Task: estimate the transition-state theory on rev-vdW-DF2//r2SCAN+rVV10 result for the reaction Ru(EtCp)2 → C14H17Ru* + H* (by C-H scission; Ru(EtCp)2 = bis(ethylcyclopentadienyl)ruthenium) at a full inhibitor layer of (dimethylamino)trimethylsilane (bound by SiMe3(NMe2) → SiC5H14N* + ½ H2; 1.9 per nm²) on bare Ir(111) (1.59 nm² cell, gas at 10 Pa) (remark: not checked against measurements; with estimated vibrations).
Answer: Arrhenius parameter Ea for the rate constant from the adsorbed state at 250 °C 1.33 eV, log10(k/s⁻¹) from the adsorbed state at 250 °C -0.8, base-10 logarithm of the reverse rate coefficient in s⁻¹ at 250 °C 6.9 and decadic logarithm of the reaction probability per incident molecule at 250 °C -12.8

Task: estimate the transition-state theory on r2SCAN+rVV10 result for the reaction N-H* + MoF6 → N-MoF5* + HF on θ-TaN(0001), with a full layer of NH in the places of the next N (0.89 nm² cell, gas at 10 Pa) (remark: this method missed its lab check on sticking probabilities; includes a rearrangement of the surface; its electronic state is in doubt).
Answer: Arrhenius parameter Ea for the rate constant from the adsorbed state at 250 °C 1.50 eV, log10(A / s⁻¹) for the reaction from the adsorbed state at 250 °C 11.5 and log10(k/s⁻¹) from the adsorbed state at 250 °C -3.0